| crystal | system | functional | remark | result |
|---|---|---|---|---|
| two-atom system of uncharged O and Se in free space | lowest-energy state found, zero impact parameter, as a function of c.m. collision energy | scalar-relativistic r²SCAN | not checked against measurements | distance of closest approach (at 1 eV) 1.283 Å; distance of closest approach (at 3 eV) 1.244 Å; distance of closest approach (at 10 eV) 1.154 Å; distance of closest approach (at 30 eV) 1.019 Å; distance of closest approach (at 100 eV) 0.824 Å; distance of closest approach (at 300 eV) 0.613 Å |
| two-atom system of uncharged Mg and Y in free space | lowest-energy state found, zero impact parameter, as a function of c.m. collision energy | scalar-relativistic PBE0 | not checked against measurements | distance of closest approach (at 1 eV) 2.362 Å; distance of closest approach (at 3 eV) 2.063 Å; distance of closest approach (at 10 eV) 1.663 Å; distance of closest approach (at 30 eV) 1.330 Å; distance of closest approach (at 100 eV) 0.994 Å; distance of closest approach (at 300 eV) 0.717 Å |
| two-atom system of uncharged Cu and Lu in free space | lowest-energy state found, zero impact parameter, as a function of c.m. collision energy | scalar-relativistic MP2 | not checked against measurements; less sure, as one determinant describes the pair poorly | distance of closest approach (at 30 eV) 1.309 Å; distance of closest approach (at 100 eV) 1.064 Å; distance of closest approach (at 300 eV) 0.850 Å |
| two-atom system of uncharged Rb and Ba in free space | lowest-energy state found, zero impact parameter, as a function of c.m. collision energy | scalar-relativistic CCSD(T) | not checked against measurements | distance of closest approach (at 1000 eV) 0.703 Å |
| system of two uncharged Si atoms in free space | lowest-energy state found, zero impact parameter, as a function of c.m. collision energy | scalar-relativistic ωB97M-V | not checked against measurements | distance of closest approach (at 1 eV) 1.632 Å; distance of closest approach (at 3 eV) 1.549 Å; distance of closest approach (at 10 eV) 1.377 Å; distance of closest approach (at 30 eV) 1.136 Å; distance of closest approach (at 100 eV) 0.834 Å; distance of closest approach (at 300 eV) 0.606 Å |
| two-atom system of uncharged Cu and Tc in free space | lowest-energy state found, zero impact parameter, as a function of c.m. collision energy | scalar-relativistic Hartree-Fock | not checked against measurements | distance of closest approach (at 1 eV) 2.166 Å; distance of closest approach (at 3 eV) 1.930 Å; distance of closest approach (at 10 eV) 1.619 Å; distance of closest approach (at 30 eV) 1.338 Å; distance of closest approach (at 100 eV) 1.045 Å; distance of closest approach (at 300 eV) 0.815 Å |
| two-atom system of uncharged Y and Bi in free space | lowest-energy state found, zero impact parameter, as a function of c.m. collision energy | scalar-relativistic r²SCAN | not checked against measurements; lacks spin-orbit coupling, which matters here | distance of closest approach (at 1 eV) 2.179 Å; distance of closest approach (at 3 eV) 2.076 Å; distance of closest approach (at 10 eV) 1.869 Å; distance of closest approach (at 30 eV) 1.599 Å; distance of closest approach (at 100 eV) 1.278 Å |
| two-atom system of uncharged Mg and Sn in free space | lowest-energy state found, zero impact parameter, as a function of c.m. collision energy | scalar-relativistic PBE0 | not checked against measurements | distance of closest approach (at 1 eV) 2.093 Å; distance of closest approach (at 3 eV) 1.916 Å; distance of closest approach (at 10 eV) 1.621 Å; distance of closest approach (at 30 eV) 1.310 Å; distance of closest approach (at 100 eV) 1.010 Å; distance of closest approach (at 300 eV) 0.770 Å |
| two-atom system of uncharged Rb and Hf in free space | lowest-energy state found, zero impact parameter, as a function of c.m. collision energy | scalar-relativistic ωB97M-V | not checked against measurements | distance of closest approach (at 300 eV) 0.932 Å; distance of closest approach (at 1000 eV) 0.685 Å; distance of closest approach (at 3000 eV) 0.507 Å |
| two-atom system of uncharged H and Sc in free space | lowest-energy state found, zero impact parameter, as a function of c.m. collision energy | scalar-relativistic CCSD(T) | not checked against measurements | distance of closest approach (at 1 eV) 1.183 Å; distance of closest approach (at 3 eV) 1.078 Å; distance of closest approach (at 10 eV) 0.874 Å; distance of closest approach (at 30 eV) 0.652 Å; distance of closest approach (at 100 eV) 0.4401 Å; distance of closest approach (at 300 eV) 0.2757 Å |
| two-atom system of uncharged Co and Os in free space | lowest-energy state found, zero impact parameter, as a function of c.m. collision energy | scalar-relativistic MP2 | not checked against measurements; lacks spin-orbit coupling, which matters here; less sure, as one determinant describes the pair poorly; far from CCSD(T), as second order isn't enough | distance of closest approach (at 1 eV) 1.586 Å; distance of closest approach (at 3 eV) 1.526 Å |
| two-atom system of uncharged Te and Os in free space | lowest-energy state found, zero impact parameter, as a function of c.m. collision energy | scalar-relativistic Hartree-Fock | not checked against measurements; lacks spin-orbit coupling, which matters here | distance of closest approach (at 1 eV) 2.088 Å; distance of closest approach (at 3 eV) 1.993 Å; distance of closest approach (at 10 eV) 1.796 Å; distance of closest approach (at 30 eV) 1.566 Å; distance of closest approach (at 100 eV) 1.277 Å |